With DFT-r2SCAN, we obtain for ZnO:Nb (P6₃mc) with [Nb] = 5.9×10²⁰ cm⁻³ (1.39% of Zn sites) (periodic neutral dopants, r2SCAN lattice of the undoped material, dopant site symmetry m, SOC not included) (remark: not checked against measurements; another form is close in energy, and other methods may prefer it) a mean energy of the second-lowest minority-spin Nb d level in the conduction band (above the valence band edge) of 4.24 eV, a bottom of the second-lowest minority-spin Nb d level in the conduction band (above the valence band edge) of 3.76 eV, a top of the second-lowest minority-spin Nb d level in the conduction band (above the valence band edge) of 4.76 eV, a filling of the second-lowest minority-spin Nb d level in the conduction band of 0.0 % and a share on Nb of the second-lowest minority-spin Nb d level in the conduction band of 48 %.